compound & symmetry & theory & min. NN distance for Zr [angstrom] \\
\hline
monoclinic HfZrO$_4$ & No. 14 & PBEsol & 2.093 \\
baddeleyite (ZrO$_2$) & - & PBE & 2.059 \\